Computed values

Compound & Symmetry & Case & experiment & Method & Remark & Result \\
\hline
MnGa$_{2}$O$_{4}$ (manganese gallium oxide) & Fd$\bar{3}$m, No. 227 & - & - & r²SCAN+U & - & density 5.68 g/cm³; energy above competing phases -48 meV/atom \\
La$_{24}$V$_{7}$O$_{45}$(BO$_{3}$) & Pm, No. 6 & - & - & HSE06 & - & energy of formation -3.33 eV per atom \\
Co$_{4}$Sc$_{3}$GaCr$_{4}$O$_{16}$(110) slab & P2, No. 3 & - & - & r²SCAN & may be polar & surface energy 1.48 J/m² \\
TiFeNi4Al2 & P4/mmm & (112) surface & - & r²SCAN & on (112), next to Ni and Ti & energy of NH3's fragments side by side in r2SCAN -1.79 eV \\
Cu2Fe2Mo3O12 & Pbcn & - & - & r²SCAN+U & - & net moment 0.00 μB per atom \\
BaMgIn & P4/nmm & - & - & r²SCAN & - & bulk modulus 27 GPa \\
Sr$_{3}$Zn$_{2}$As$_{2}$Se$_{2}$ & R$\bar{3}$m, No. 166 & - & - & r²SCAN+rVV10 & - & calculated band gap 0.82 eV \\
HgZn2Be2S5 & P21 & - & - & HSE06 & - & calculated band gap 3.36 eV \\
RbSi$_{3}$BP$_{4}$ & P2$_{1}$/m, No. 11 & - & - & HSE06 & - & calculated band gap 2.27 eV \\
KGdO$_{2}$ & R$\bar{3}$m, No. 166 & - & density = 5.73 g/cm³ (α-NaFeO2 type, X-ray density) & r²SCAN+rVV10 & - & density 5.78 g/cm³; energy above competing phases -159 meV/atom; cohesive energy 5.70 eV/atom \\
TcIn22Sc8CdS48 & R3 & - & - & HSE06 & - & calculated band gap 2.03 eV \\
Al$_{3}$AsS$_{3}$ & Pc, No. 7 & - & - & r²SCAN+rVV10 & - & shear modulus 29 GPa; Young's modulus 74 GPa \\
ScHfFe$_{4}$(331) slab & F$\bar{4}$3m, No. 216 & - & - & r²SCAN & - & surface energy 2.48 J/m² \\
Ti$_{4}$Ta$_{2}$PbC$_{4}$Sb$_{3}$(0001) slab & P$\bar{3}$m1, No. 164 & - & - & r²SCAN & on (0001), O next to Sb, H to Pb & barrier to splitting gaseous H2O in r2SCAN 2.67 eV; barrier to splitting adsorbed H2O in r2SCAN 2.79 eV; transition-state energy for splitting H2O in r2SCAN 2.67 eV; energy of H2O's fragments side by side in r2SCAN 2.42 eV \\
Cs2PtTe2 & C2/m & - & - & r²SCAN+rVV10 & - & volume 37.5 Å³ per atom \\
NbMoTe$_{3}$I & C2/m, No. 12 & - & - & r²SCAN+rVV10 & - & density 7.00 g/cm³; energy above competing phases 61 meV/atom; cohesive energy 4.03 eV/atom; states at Fermi level 0.23 per eV per atom \\
Rb$_{2}$SnTe$_{3}$ & C2/m, No. 12 & - & - & a learned potential, on slabs that it relaxed and DFT didn't & - & mean surface energy of the equilibrium shape, from slabs that a learned potential relaxed and DFT didn't 0.18 J/m²; share of the equilibrium shape on its main form of face, from slabs that a learned potential relaxed and DFT didn't 41 %; flatness of the equilibrium shape, from slabs that a learned potential relaxed and DFT didn't 1.4; elongation of the equilibrium shape, from slabs that a learned potential relaxed and DFT didn't 1.3; sphericity of the equilibrium shape, from slabs that a learned potential relaxed and DFT didn't 0.87 \\
Ca2PtAsTe & P63/mmc & neutral Ca vacancy, Ca-rich & - & r²SCAN & - & defect formation energy 4.80 eV \\
Ca2HfTiO6 & P21/c & - & - & r²SCAN & - & density 5.60 g/cm³ \\
full-Heusler Co$_{2}$FeGa(210) slab & - & - & - & r²SCAN & - & work function 4.28 eV \\
hexagonal tungsten silicide & - & - & WSi2 (C11 tetragonal, I4/mmm): formation enthalpy = -22 kcal/mol & r²SCAN+rVV10 & - & energy of formation -0.26 eV per atom \\
Bi2MoO6 & Pca21 & - & - & HSE06 & - & least vertical distance from the electrons' band to the next, near its edge, in HSE06, up to 5 eV 0.03 eV \\
Sc$_{2}$ZrTlP$_{2}$S$_{2}$(0001) slab & P6$_{3}$/mmc, No. 194 & - & - & r²SCAN & - & surface energy 0.18 J/m² \\
Rb$_{2}$MnTeO$_{6}$ & P$\bar{3}$m1, No. 164 & - & - & a learned potential, on a structure that the potential relaxed and DFT didn't & - & volume by a learned potential, on a structure that it relaxed and DFT didn't 16.31 Å³ per atom; formation energy by a learned potential, on a structure that it relaxed and DFT didn't -1.618 eV per atom; energy above rivals by a learned potential, on a structure that it relaxed and DFT didn't 62 meV per atom \\